Computed values

Li2Zn2PAs [R3m], (11-20) surface, 8.3 Å film; DFT-PBE; mean nearest-neighbour distance 2.453 Å; height difference between the highest and lowest nuclei in the film 6.608 Å; closest atom–atom distance 2.364 Å